Simulation summary

1. IrTaGe [P-6m2]: rSCAN density of states within about 0.2 eV of the Fermi level 0.238 states/eV per atom
2. VSTe [P3m1]: N12 density of states within about 0.2 eV of the Fermi level 0.977 states/eV per atom, spin polarisation near the Fermi level 32.97 %, largest spin moment on one atom 0.968 μB